When the aqueous cleavage of the Si-B bond of SiF3-BH3⁻ (a cluster model of boron-doped silicon) by F⁻ (3 further explicit waters, etchant at 1 mol/L, associative path) is calculated with ωB97M-V/C-PCM//B3LYP-D4 (remark: this method missed its lab check; the change with temperature is unreliable; continuum solvation is poor at so high a charge), the log10 of the Eyring rate per bond in s⁻¹ (80 °C, 1 mol/L of etchant) is -9.2.
We ran TASK on the Si vacancy (V_Si) near the SiO2/4H-SiC(1-100) interface (0.2 Å into the 4H-SiC from interface 2, at a site bonded to 3 C + 1 O) (remark: one site in one model; the defect moves or rebonds away from this site; the same calculation in HSE06 missed its lab check) and found that its effective correlation energy U (charge +1) is 0.56 eV.
We ran HSE06 ΔSCF on r2SCAN+rVV10 geometries on a Hf atom (in C2H3Cl2HfO2; bonded to 2 O and 2 Cl, and to 2 O of the surface) of the adsorbed product of the step O-HfCl3* + AcOH → O-HfCl2(OAc)* + HCl (earlier: HfCl4 binds at O-H and loses Cl as HCl) on OH-terminated α-cristobalite SiO2(101) bearing 4.9 single Si–OH groups per square nanometer (coverage 0.61 per nm²) (remark: not checked against measurements; the product may have lower forms; less sure for a transition metal in a compound) and found that its core-level Hf 4f7/2 binding-energy shift (relative to Hf bonded to 4 Cl in gaseous HfCl4) is -0.99 eV.
When an O atom (bonded to 3 In and 1 Ga; 2.49 Å from the defect) at an O vacancy holding one H (charge -1; as H on metal; the missing O was bonded to 2 In, 1 Ga and 1 Zn; nearest metals Ga at 1.6 Å, In at 2.1 Å, In at 2.2 Å, Zn at 2.9 Å and Zn at 3.0 Å) in amorphous indium gallium zinc oxide with an atomic ratio of In:Ga:Zn = 3:2:1 is calculated with LAK on r2SCAN geometries (remark: such values missed their lab check; a learned potential made the glass; it may ionize in a larger cell; metals trap two of the electrons, and in HSE06 such forms are almost never as stable as charge +1), the quadrupole coupling C_Q of ¹⁷O is -1.98 MHz.
When the reaction Cu(hfac)2* → Cu(hfac)* + hfac* on Al/Cu-terminated η2-CuAl(001) (axes b < c < a) (hfac: hexafluoroacetylacetonate) is calculated with harmonic transition-state theory on optB88-vdW//rev-vdW-DF2 (remark: the same calculation in rev-vdW-DF2 missed its lab check on barriers; it probably has a faster way to split; an earlier saddle may be higher), the log10 of the forward rate constant in s⁻¹ (200 °C) is 10.7, the log10 of the forward rate constant in s⁻¹ (300 °C) is 11.1, the log10 of the forward rate constant in s⁻¹ (400 °C) is 11.3, the log10 of the backward rate constant in s⁻¹ (300 °C, per site at unit coverages) is -1.9 and the log10 of the reaction probability per collision from the gas (300 °C) is 0.0.
When an O atom (bonded to 3 Ga; 3.14 Å from the defect) at an O vacancy with one H 4.1 Å away (charge +1; as H on metal; the missing O was bonded to 3 Ga; the metals nearest to the vacant site are Ga at 2.2 Å, Ga at 2.6 Å, Ga at 2.9 Å, Ga at 3.1 Å and Ga at 3.1 Å) in amorphous In-Ga-O with In:Ga = 1:5 is calculated with DFT (r2SCAN) (remark: not checked against measurements; a learned potential made the glass; without the cell's charged background, about 0.2 eV higher per unit of positive charge; with the core hole its sign may differ), the initial-state O 1s binding-energy shift (relative to its element's mean in the defect-free film) is 0.17 eV and the initial-state O 1s binding-energy shift (relative to the same atom without the defect) is -0.38 eV.
When rutile-type TiO2 with 4 substitutional Sb and 1 vacancy, both on the Ti sublattice, per 16 formula units (lowest arrangement found, stress-free, space group C2/m, the ideal rutile cell's axes a ≤ b) is calculated with r2SCAN+rVV10 (remark: not checked against measurements; the rutile cell can't hold a distortion that may lower it), the lattice constant a is 4.623 Å, the lattice constant b is 4.627 Å, the lattice constant c is 2.990 Å, the volume per formula unit is 31.97 Å³ and the largest deviation of a cell angle from 90° is 0.7 degrees.
When an O atom (neighbours Ga at 1.87 Å (which has 4 O), Ga at 1.87 Å (4 O), Ga at 1.92 Å (4 O)) in amorphous indium gallium zinc oxide with an atomic ratio of In:Ga:Zn = 2:3:1 (defect-free, quenched sample 8) is calculated with DFT (r2SCAN) (remark: not checked against measurements; a learned potential made the glass), the initial-state O 1s binding-energy shift (relative to its element's mean in the defect-free film) is 0.55 eV.
We ran RPBE on GB diffusion of H in the Σ5 (210)[001] symmetric tilt GB of fcc Ag (remark: the same calculation in r2SCAN missed its lab check) and found that its migration barrier of the interstitial H (along [001]) is 0.16 eV and its migration barrier of the interstitial H (along [1-20]) is 0.15 eV.
We ran RPBE//r2SCAN+rVV10 on the reaction 1/2 Br2(g) → Br(surface) on initially bare 4H-SiC(11-20) slab + 7.5 Br nm⁻² (1.07 nm² cell) (remark: r2SCAN+rVV10 missed its lab check on metals) and found that its mean reaction energy (from zero up to this coverage) is -1.13 eV and its mean reaction energy (from 3.7 per nm² up to this coverage) is -0.90 eV.
When the exchange reaction MoH(O)2Br(g) + BH3(g) → MoH2(O)2(g) + BH2Br(g) is calculated with ωB97X-D3(BJ), the reaction entropy at 298 K and 1 bar is 6.3 J/(mol K) and the zero-point contribution to the reaction enthalpy is 0.6 kJ/mol.
When an adatom of N on free-standing monolayer ZrNCl (β) is calculated with hybrid DFT (HSE06) (remark: the same atoms are lower as another defect; such sites, shapes and spins missed their lab check), the net spin moment (charge +1) is 0.0 μB and the net spin moment (charge 0) is 1 μB.
When Ni on the Zn site in wurtzite ZnO (space group P63mc, #186) (net spin 3 μB at charge +1 and 2 μB at charge 0) is calculated with DD-r2SCAN (remark: such values missed their lab check), the emission width at 0 K (electron capture at charge +1) is 0.57 eV.
When C on the O site complexed with Zr on the Hf site in ferroelectric orthorhombic HfO2 (charge -1, spin 1/2, on the O site with 4 Hf at a mean 2.18 Å, about C1 symmetry, nucleus: C with 3 Hf at 2.13 to 2.22 Å and 1 Zr at 2.19 Å, part of the defect and with the most spin) is calculated with r2SCAN on HSE06 geometries (remark: this charge is never the stable one; the electron may be partly the host's own), the net spin on the atom (in its Voronoi cell) is 0.657 electrons.
When crystalline InGaZnO4 (R3m) containing 4.9×10²⁰ cm⁻³ of substitutional Hf on 4% of the Zn positions (crystal with Ga and Zn in separate layers, periodic array of neutral dopants, at the undoped r2SCAN lattice, no spin-orbit coupling) is calculated with TASK on r2SCAN geometries (remark: not checked against measurements), the dopant scattering potential for electrons (rms matrix element times cell volume, between states 0.50 Å⁻¹ apart and 0.80 eV from the band edge) is 77 eV Å³.
When gaseous Cu(acac)(py) (name: (acetylacetonato)(pyridine)copper) is calculated with G0W0@ωB97X-D3(BJ)//ωB97X-D3(BJ) (remark: not checked against measurements), the binding energy of occupied level 1 (counted from the highest, with levels of like energy grouped) is 6.8 eV, the binding energy of occupied level 2 (counted from the highest, with levels of like energy grouped) is 7.6 eV, the binding energy of occupied level 3 (counted from the highest, with levels of like energy grouped) is 8.0 eV, the binding energy of occupied level 4 (counted from the highest, with levels of like energy grouped) is 8.2 eV, the binding energy of occupied level 5 (counted from the highest, with levels of like energy grouped) is 9.5 eV and the binding energy of occupied level 6 (counted from the highest, with levels of like energy grouped) is 10.1 eV.
When monoclinic ZrO2 (P21/c) alloyed with Y and Mo at 6.25% and 3.12% of the metal sites, respectively (stress-free, one quasi-random Zr29Y2MoO64 cell) is calculated with HSE06 on r2SCAN+rVV10 geometries (remark: not checked against measurements), the energy relative to the polar Pca21 phase is -52.3 meV per formula unit.
We ran CCSD(T)//PBE0-D3(BJ) on the gas-phase reaction CrI3 → CrI2 + I (remark: a large T1 diagnostic; the program warned about an electronic state) and found that its bond dissociation enthalpy at 298 K is 164.0 kJ/mol.
We ran PBE0-D3(BJ)/SMD//B3LYP-D4 on the breaking of the Si–O bond of Si(OH)2–O by HF accompanied by HCl in aqueous solution, in the Si(OH)2O(SiH2O)2 ring representing strained SiO2 (3 further explicit waters, etchant at 1 mol/L, its parts already together, associative path) (remark: this method missed its lab check; the change with temperature is unreliable) and found that its log10 of the Eyring rate per bond in s⁻¹ (80 °C, 1 mol/L of preassociated etchant) is 2.0.
We ran rev-vdW-DF2 on AlCl4 adsorbed on Al/Cu-terminated θ-CuAl2(101) (remark: this method missed its lab check; some starts fell apart, so it may be short-lived) and found that its formation energy (against Al(s), HCl(g) and H2(g)) is -5.56 eV.
When the reaction ZrCpCl3* + Si* → ZrCpCl2* + SiCl* on Si-terminated ZrSi2(021) (axes c < a < b) is calculated with optB88-vdW//rev-vdW-DF2 (remark: the same calculation in rev-vdW-DF2 missed its lab check), the activation barrier from the separately adsorbed reactants is 0.64 eV.
When the aqueous conversion of [Ti(C2H3O2)2(OH)3]⁻ (octahedral, singlet, ligand bound by 3 carboxyl O) to [TiO(C2H3O2)2(OH)]⁻ (octahedral, singlet, ligand bound by 4 carboxyl O) (balanced by liquid water; ligand, in any protonation state: acetate) is calculated with ωB97M-V/SMD//B3LYP-D4 with 12 explicit outer waters and a learned potential's vibrations (remark: not checked against measurements; unsure by about 10 kJ/mol), the standard Gibbs energy change at 25 °C is 6.0 kJ/mol.
When Si–Si bond rupture in aqueous medium with OH⁻ as the etching species (silicon represented by the cluster Si(SiH3)F2–SiH3) (6 further explicit waters, etchant at 1 mol/L, associative path) is calculated with ωB97M-V/C-PCM//B3LYP-D4 (remark: this method missed its lab check; the change with temperature is unreliable; the vibrations don't confirm a saddle), the log10 of the Eyring rate per bond in s⁻¹ (80 °C, 1 mol/L of etchant) is 7.2.
When an N dangling bond (backed by two Si) with S in place of the N near the interface of Si3N4 on the polar faces of GaN (5.4 Å into the amorphous Si3N4 from interface 1, the Ga face, (0001), of GaN against Si3N4) is calculated with HISS (remark: one site in one model; shallow levels aren't counted), the stable charge with the Fermi level at the VBM of GaN is 1 e and the stable charge with the Fermi level at the CBM of GaN is 0.00 e.